DFT results

Formula & Symmetry & System & Method & Calculated smallest direct gap [eV] \\
\hline
ordered Al1.5Ga0.5S3 & R3 & +2.25% uniaxial strain along [0001] & GW (G0W0 from PBE) & 2.863 \\
Ag3YBr6 & Fm-3m & on the lattice of Na3YBr6 & r²SCAN & 1.280 \\